Computed values

[DFT-r2SCAN] WCoP (Pnma, #62): density = 12.68 g/cm³, energy above competing phases = 7 meV/atom, cohesive energy = 5.73 eV/atom, states at Fermi level = 0.37 per eV per atom
[r²SCAN+rVV10] K2Na4(O2)3 (Pbca, #61): density = 2.55 g/cm³, energy above competing phases = 17 meV/atom, cohesive energy = 3.17 eV/atom
[DFT-r2SCAN] cubic zirconium monophosphide: energy of formation = -1.51 eV/atom
[DFT-r2SCAN] NaSc7Ta4WC9F6 (P1, #1): density = 6.88 g/cm³, energy above competing phases = 0 meV/atom, cohesive energy = 6.89 eV/atom, states at Fermi level = 0.03 per eV per atom
[DFT-HSE06] Fe23RuTeS47 (Pm, #6): calculated band gap = 2.12 eV
[DFT-r2SCAN] SnGe4Si5 (I-4): bulk modulus = 80 GPa
[r²SCAN+rVV10] RbBa3Te3Br (P4/mmm): calculated band gap = 2.04 eV
[BEEF-vdW] A15 Nb3Ge (Pm-3n): net moment = 0.00 μB/atom
[RPBE] TiZnGe (I4/mmm), (112) surface, slab: large: adsorption energy of H by RPBE = -0.27 eV, adsorption energy of N by RPBE = -0.12 eV, adsorption energy of H less that of N by RPBE = -0.15 eV
[DFT-r2SCAN] Ag3SnGe4P6 (I-42m, #121), (110) face (remark: perhaps lowered by a distortion): surface energy = 0.88 J/m2
[DFT-HSE06] NiCu10ZnGe4 (P21/m): density = 8.54 g/cm³, energy above competing phases = 37 meV/atom
[DFT-r2SCAN] Co3Ru3In2Al4 (P4/mmm, #123): shear modulus = 102 GPa, Young's modulus = 257 GPa
[r²SCAN+rVV10] La2Sb (I4/mmm, #139), (110) face: work function = 2.85 eV
[r²SCAN+rVV10] NaLa3Ga4 (Pmmn, #59): density = 5.44 g/cm³, energy above competing phases = 33 meV/atom, cohesive energy = 3.86 eV/atom, states at Fermi level = 0.51 per eV per atom
[the study of doping limits (r²SCAN+rVV10, against HSE06's band edges)] ordered HfTe0.5S1.5 (R-3m, #166): p-type doping limit above the valence-band top = -0.04 eV, n-type doping limit below the conduction-band bottom = -1.25 eV
[r²SCAN+U] Sr9Cu6Hf7O20S6 (P2/m, #10): density = 6.56 g/cm³, energy above competing phases = 69 meV/atom
[r²SCAN+rVV10] TiSi6(BH4)4F24 (C2): volume = 12.2 Å³/atom
[DFT-r2SCAN] Th16Au15In16 (I-43m, #217): net moment = 0.00 μB/atom
[DFT-r2SCAN] Au4Cd2In (I4/mmm, #139): shear modulus = 12 GPa, Young's modulus = 35 GPa
[DFT-r2SCAN] ThAl2 (I4_1/amd, #141), (110) face: work function = 3.91 eV
[DFT-r2SCAN] MnGa (Pnma, #62), (210) face: work function = 4.44 eV
[DFT-r2SCAN] KHf4Zr2N7 (R-3m, #166): energy of formation = -1.78 eV/atom
[r²SCAN+rVV10] NaLi2Ti8Ga7Al2 (Cmcm): elongation of the equilibrium shape = 1, flatness of the equilibrium shape = 6.24, share of the equilibrium shape on its main form of face = 76 %, mean surface energy of the equilibrium shape = 0.55 J/m², formation energy of a 5 nm particle = -0.321 eV per atom
[r²SCAN+rVV10] NaMg2HfZr2 (P-6m2): calculated band gap = 0.00 eV
[DFT-r2SCAN] Pt5Ag4B (Cm): energy of formation = -0.11 eV/atom
[r²SCAN+rVV10] CsTa4Ru7Ge2As4 (I-4m2, #119): surface energy of the lowest termination of the easiest face = 0.26 J/m², work function of the lowest termination of the easiest face = 1.76 eV
[DFT-r2SCAN] Zr16Te31 (P3m1, #156): net moment = 0.00 μB/atom
[RPBE] BaAc2O4 (Cmcm), (130) surface: adsorption energy of C by RPBE = 4.54 eV
[DFT-r2SCAN] Rb2GdScO4 (Pbcm, #57): net moment = 0.00 μB/atom
[DFT-r2SCAN] Y4Ir2CuAg (P4/mmm): net moment = 0.00 μB/atom
[DFT-r2SCAN] Gd2Bi4O9 (Ibam, #72): calculated band gap = 2.05 eV
[DFT-r2SCAN] Ba3Ti2Nb2O12 (R3m, #160): energy of formation = -3.23 eV/atom